Simulation summary

Calculations on InAl3B2Sb6 [P3m1] with PET-OMat-S (machine-learned potential) yield a volume of 27 Å³ per atom.
With r2SCAN, we obtain for Br6PRb [#12] (remark: without LO-TO splitting) a highest phonon wavenumber at q = 0 (without LO–TO splitting) of 351 1/cm.